Simulation summary

amorphous SiO2 with 4.1 OH per nm², reaction O-H* + O-GeBr3* → (O)2GeBr2* + HBr (later ligand exchange; following O-H* + GeBr4 → O-GeBr3* + HBr; the grafted Ge is bonded to one O of the surface), 1.45 nm² cell by rev-vdW-DF2//r2SCAN+rVV10 (remark: not checked against measurements; one patch of a glass that a learned potential made) -> reaction energy ΔE with the products at infinite separation 0.97 eV, reaction energy excluding product desorption 0.73 eV, desorption energy of the gas-phase product 0.24 eV
hydrogen interstitial (H_i) in amorphous In-Hf oxide with In:Hf = 5:1, 155-atom supercell, sample 6, E_F at the CBM, referenced to ½H2 by HSE06 (relaxed in HSE06) (remark: a learned potential made the glass; not checked against measurements) -> E_f at the most stable site (q = +1) -1.29 eV, minimum E_form over sites (q = -1, non-hydride structures omitted at q = -1) 0.89 eV
bare Si0.5Ge0.5(100), with buckled dimers (p(2×2)), O atom (in CO; bonded to C) of reacted Mo(CO)6 (split into C5MoO5 (on Ge and Si) and CO (on Si)), coverage 0.82 per nm² by PBEsol ΔSCF on r2SCAN+rVV10 geometries (remark: its lab check passed, but had no case like this; one random arrangement of the alloy; other products may be lower; less sure, as electrons probably drifted into a level that the hole pulls down) -> E_B(O 1s) (adsorbate-free surface E_vac = 0, calibrated to one experimental line) 538.10 eV
HfO2(-111) (monoclinic, hydroxylated, terminal OH 2.3/nm², bridging OH 2.3/nm²), band of the antisymmetric Hf-O stretch of O bonded to three Hf and Mo (mixed with the antisymmetric Mo-F stretch of F bonded to Hf and Mo; the lower in wavenumber of 2 such; one mode per cell) at the reacting site after the step O-H* + MoF6 → O-MoF5* + HF, supercell cross-section 1.3 nm² by DFT (PBEsol) (remark: such values missed their lab check in r2SCAN+rVV10; other bonds also changed, which the equation doesn't show; the product may have lower forms; less sure, as it couples to atoms that were held) -> ω_harm 407 1/cm
bare β-Ga2O3(010), O atom (in O2; bonded to O, and to Ga of the surface; accepting an H bond from O; one of 2 alike) of reacted H2O2 (split into O2 (on Ga) and 2 × H (on O)), coverage 0.73 per nm² by r2SCAN ΔSCF on r2SCAN+rVV10 geometries (remark: not checked against measurements; the surface is metastable, as it has a lower form; other products may be lower; less sure, as electrons probably drifted into a level that the hole pulls down) -> BE(O 1s) − BE(O 1s of O bonded to H and O in gaseous H2O2) -3.30 eV, final-state (core-hole screening) contribution to ΔE_B(O 1s), ref. O bonded to H and O in gaseous H2O2 -3.05 eV
second transition state in the aqueous cleavage of the Hf-O bond of Hf(OH)3-OHf(OH)3 (a cluster model of HfO2) by two HF, 3 further explicit waters, etchant at 1 mol/L, its parts already together, a path on which the metal first binds the new group; at this point: Hf-F forms by ωB97M-V/SMD//B3LYP-D4 -> Wiberg bond order (WBO) of the hafnium–oxygen bond to the leaving group 0.49, intrinsic atomic orbital partial charge on the central hafnium atom 1.77 e, charge of the departing O atom in the intrinsic atomic orbital basis -0.81 e, Wiberg bond index of the forming Hf–F bond 0.11
a-InGaZnO (In:Ga:Zn = 3:1:1), O atom (bonded to 1 In, 1 Ga and 2 Zn; 3.15 Å from the defect) at an O vacancy with one H 3.4 Å away (charge -1; as H on metal; the missing O was bonded to 2 In, 1 Ga and 1 Zn; the metals nearest to the vacant site are In at 1.9 Å, In at 1.9 Å, In at 2.5 Å, Zn at 2.5 Å and Ga at 3.3 Å) by LAK on r2SCAN geometries (remark: such values missed their lab check; a learned potential made the glass; metals trap two of the electrons, and in HSE06 such forms are almost never as stable as charge +1) -> C_Q (e²qQ/h) of ¹⁷O 2.30 MHz
wurtzite ZnO(0001) carrying 5.6 bridging OH groups per nm², etch step *Zn + *OH + HI(g) → *Zn-I + H2O(g) (HI turning OH into H2O), supercell cross-section 1.08 nm² by HSE06-D3(BJ)//r2SCAN+rVV10 (remark: not checked against measurements; a better way to the gas may need less; no saddle was found; the polar slab has an unscreened field) -> effective activation energy E_a,eff (largest rise from any state to any subsequent state, desorption included) 1.10 eV
single Re adatom on β-Si3N4(10-10) with 4.5 NH2 and 4.5 NH per nm², unreacted with the surface by HSE06+D3(BJ)//r2SCAN+rVV10 (remark: the same calculation in r2SCAN+rVV10 missed its lab check) -> binding energy relative to the free atom (positive = bound) 0.75 eV
4H-silicon carbide, Pd at the Si position, 4H polytype, charge +1, spin 1/2, on the hexagonal site of Si, about C3v symmetry, nucleus: C with 3 Si at 1.86 Å and 1 Pd at 2.09 Å, with the most spin by r2SCAN on HSE06 geometries -> Voronoi spin population of the atom 0.337 electrons
wurtzite AlN (P63mc), Al on N's site, net spin 3 μB at charge +1 and 2 μB at charge 0 by HISS (remark: such values missed their lab check) -> lattice relaxation energy in charge state +1, starting from the relaxed structure of charge state 0 0.87 eV, S_HR in charge state +1, from the geometry of charge state 0 19, effective mode energy in charge state +1, one-dimensional +1/0 configuration coordinate 39 meV, lattice relaxation energy in charge state 0, starting from the relaxed structure of charge state +1 0.79 eV, S_HR in charge state 0, from the geometry of charge state +1 17, effective mode energy in charge state 0, one-dimensional +1/0 configuration coordinate 39 meV
reaction Cu(P(CH3)3)(Cp)* → Cu(Cp)* + P(CH3)3* on Cu(111) by rev-vdW-DF2 -> copper-phosphorus distance in the activated complex (bond being broken) 2.50 Å, TS imaginary mode frequency with a frozen slab (absolute value) 68 1/cm, net charge on the adsorbate at the saddle point (Bader partitioning) 0.06 e, ZPE(TS) − ZPE(reactant state) 0.02 eV
Ir(C2H4)2(acac) adsorbate on Ir(211) in the presence of 7.7 pre-adsorbed O atoms per nm², 1.82 nm² cell, acac: acetylacetonate by r2SCAN+rVV10//rev-vdW-DF2 (remark: the same calculation in rev-vdW-DF2 missed its lab check on clean surfaces; it may split as it lands) -> ΔΔE_ads vs. clean surface (positive = weaker binding) 1.19 eV
a-InGaZnO4, reaction Zn-O + HBr → Zn-Br + H-O of one molecule with one Zn-O bond, at a representative 1.98 Å Zn–O bond, attacked Zn coordinated by 4 O, leaving O by 3 Zn and 1 In at 86°, 109° and 114° to the bond by PBE0-D3(BJ) on r2SCAN+rVV10 geometries (remark: the same calculation in r2SCAN+rVV10 missed its lab check on reaction energies; a learned potential made the glass; other bonds change too; the search is unsure in glasses with a metal; the molecule falls apart with no barrier; the attacked bond doesn't fully break; includes a lasting rearrangement of the glass) -> overall reaction energy from the free gas molecule and guest-free glass to the product (negative if downhill) 0.93 eV
layered hexagonal (held flat) AlN with Sr on 4.17% of the cation sites and Si on 4.17% of the cation sites, stress-free, one quasi-random Al44Sr2Si2N48 cell by DFT (PBEsol) (remark: not checked against measurements) -> lattice parameter a 3.332 Å, lattice parameter c 4.206 Å
ligand-exchange pathway from GaF3 + GeH4 to GaHF2 + GeH3F in the gas phase by r2SCAN-D4//ωB97X-D3(BJ) (remark: not checked against measurements) -> H(TS) − H(separated reactants) at 298 K on the singlet (S = 0) surface 15.4 kJ mol⁻¹
[Ce(C5H7O2)(H2O)6]³⁺ in aqueous solution, square antiprismatic, singlet, ligand bound by 2 carbonyl O; ligand, in any protonation state: acetylacetonate by ωB97M-V/SMD//B3LYP-D4 with no outer waters -> Ce partial atomic charge (IAO) 1.54 e, intrinsic atomic orbital charge on the acetylacetonate ligand 0.04 e, mean IAO partial charge on the H₂O ligands 0.24 e, charge of the most positive hydrogen atom in the intrinsic atomic orbital basis 0.442 e
C2H5 on Br/Mo(110) at an Br precoverage of 5.3 atoms/nm², cell cross-section 1.12 nm^2 by rev-vdW-DF2 (remark: the layer rearranges into a higher form than its reference, and a lower one may exist) -> net adsorbate charge (Bader partitioning of the electron density) -0.46 e, adsorption-induced work function shift Δφ -0.29 eV, highest unscaled harmonic adsorbate frequency ω_max 3029 1/cm
clean RuO2(110), etch step *OH + *OH → *O + H2O(g) (H2O forming from OH and a neighbouring OH; once the site has reacted with 2 HCl), 1.18 nm^2 surface supercell by rev-vdW-DF2//r2SCAN+rVV10 (remark: not checked against measurements; its electronic state is in doubt; r2SCAN+rVV10's magnetism here may be an artefact; the initial surface may have a lower form) -> ΔE_rxn (to separated products) 2.79 eV, ΔE to the adsorbed final state, prior to desorption 0.89 eV
gas-phase addition of GeH4 to WO2Cl2 to form W(GeH3O)(OH)Cl2 by transition-state theory with Eckart tunneling on ωB97M-V//ωB97X-D3(BJ) (remark: not checked against measurements; needs a change of spin, so may be far slower; may be far slower at low pressure; a path in another spin may be far faster; strong spin-orbit coupling is left out) -> log10 of the per-collision reaction probability for the singlet pathway at 100 °C in the high-pressure limit -35.3, log10 of the per-collision reaction probability for the singlet pathway at 200 °C in the high-pressure limit -28.7, log10 of the per-collision reaction probability for the singlet pathway at 300 °C in the high-pressure limit -24.4, log10 of the per-collision reaction probability for the singlet pathway at 400 °C in the high-pressure limit -21.3
amorphous ternary oxide containing indium and gallium in a mole ratio of 1 to 1, undefected host, quenched structure no. 7 by LAK ΔSCF on r2SCAN geometries (remark: such values missed their lab check; a learned potential made the glass) -> Δ[E_B(O 1s) − E_B(In 3d)] (mean binding energies, relative to crystalline In2O3) 0.14 eV, shift in the mean binding-energy separation (O 1s minus Ga 2p) with respect to crystalline β-Ga2O3 -0.33 eV
alpha-aluminium oxide (R-3c), Si at the Al position adjacent to H at an interstitial site, overall spin moment 1 μB when the defect charge is +1, 0 μB when it is 0, metastable arrangement when it is +1 by DD-r2SCAN (remark: one charge is never the lowest (negative U)) -> (+1/0) donor level above the valence band 5.17 eV, donor ionization energy (+1/0) 4.98 eV
bulk LaCl3 (P63/m), etch reaction LaCl3(s) + PF3(g) → LaCl3(PF3)(g) by HSE06-D3(BJ)//r2SCAN+rVV10 (remark: only r2SCAN+rVV10 has a lab check's verdict) -> overall reaction energy per removed atom 3.18 eV
hafnon (hafnium orthosilicate), Ge at the Hf position, charge +1, spin 1/2, about C1 symmetry, nucleus: O with 1 Si at 1.68 Å, 1 Ge at 1.93 Å and 1 Hf at 2.37 Å, 2.62 Å from the atom with the most spin by DD-PBE0 on HSE06 geometries (remark: the sign means little, as η is near 1) -> ¹⁷O NQCC -6.26 MHz
single Sr atom on freestanding 1T-ZrS2 monolayer with two S vacancies at nearest sites on opposite faces by r2SCAN+rVV10 (remark: not checked against measurements; the empty opening is metastable; assumes that the spin changes freely) -> out-of-plane migration barrier through the layer from the landing site 1.62 eV
thermal atomic layer deposition of Mo5Si3 from MoO2Cl2 followed by SiH3N(CH3)2 on the Si-terminated Mo5Si3(110) surface, doses: 10 Pa for 2 s then 100 Pa for 10 s, with 5 s purges by a mean-field microkinetic model on rev-vdW-DF2 (worse than guessing on published processes) (remark: this model missed its lab check; some by-products' volatility is assumed; saturation is unsure, as dense layers rebuild the surface; no growth of Mo5Si3, with solid SiO2 favoured; that may be false, as this functional puts deposition too far uphill) -> net growth per cycle of molybdenum at a deposition temperature of 100 °C 0.00 atoms/nm², net growth per cycle of silicon at a deposition temperature of 100 °C 0.00 atoms/nm², net growth per cycle of molybdenum at a deposition temperature of 300 °C 0.00 atoms/nm², net growth per cycle of silicon at a deposition temperature of 300 °C 0.00 atoms/nm², net growth per cycle of molybdenum at a deposition temperature of 400 °C 0.00 atoms/nm², net growth per cycle of silicon at a deposition temperature of 400 °C 0.00 atoms/nm²
bare (0001)-oriented cobalt surface, surface Co atom (bonded to 9 Co, and to Br and Hf of the adsorbate; 0.1 Å above the adsorbate-free surface's top heavy atom; one of 2 alike) beside intact adsorbed HfBr4, adsorbed at an areal density of 1.19/nm² by PBEsol ΔSCF on r2SCAN+rVV10 geometries (remark: its lab check passed, but had no case like this; about the mean of a spin-split line) -> Co 2p3/2 core-level shift with respect to the substrate line -0.17 eV
S diffusion in bulk Rh by r2SCAN meta-GGA (remark: this method missed its lab check) -> E_a (diffusion, incl. any defect formation) 2.17 eV
process e⁻ + Cr(C6H6)(CO)2 → Cr(CO)2⁻ + C6H6 (DEA, gas phase) by B2GP-PLYP-D3(BJ)//ωB97X-D3(BJ) (remark: not checked against measurements; a ground state's spin is unsure; spin-contaminated) -> thermochemical threshold at 0 K 1.55 eV
CdTe (cadmium telluride), Zn at an interstitial site by DD-RSH-CAM -> shortest Zn–Te separation, defect charge +2 2.74 Å, shortest Zn–Te separation, defect charge +1 2.81 Å, shortest Zn–Cd separation, defect charge 0 2.83 Å
Si(001)/SiO2/HfO2 stack, Si on Hf's site (charge 0; 1.9 Å into the amorphous HfO2 from the SiO2/HfO2 interface nearest the channel's lower face; nearest its centre are Si at 0.0 Å, O at 1.6 Å and O at 1.6 Å) in a stack by PBEsol on HSE06 geometries (remark: atoms' shifts narrowly missed their lab check; one small model of the interface; includes a wider rearrangement of the stack) -> defect-induced chemical shift of the oxygen 1s binding energy (initial state, one atom, lower-valued of 2 environments at 1.6 Å from the defect centre) 0.04 eV, change in O 1s binding energy on introducing the defect (initial-state model, single atom, higher in value of 2 kinds of site 1.6 Å from the defect centre) 0.10 eV, defect-induced chemical shift of the oxygen 1s binding energy (initial state, one atom, lower-valued of 2 environments at 1.7 Å from the defect centre) 0.45 eV, change in O 1s binding energy on introducing the defect (initial-state model, single atom, higher in value of 2 kinds of site 1.7 Å from the defect centre) 0.93 eV, initial-state Si 2p BE with the defect minus that without it, for one atom 3.0 Å from the defect center 0.67 eV, initial-state Hf 4f BE with the defect minus that without it, for one atom 3.2 Å from the defect center -0.03 eV
Si–Si bond cleavage in the silicon cluster model SiH3-SiH3 by OH⁻ in aqueous solution, plus 2 explicit H2O, etchant conc. 1 M, proceeding associatively by ωB97M-V/C-PCM//B3LYP-D4 (remark: this method missed its lab check; the change with temperature is unreliable) -> log₁₀(k_TST/s⁻¹) per bond (80 °C, [etchant] = 1 M) 6.7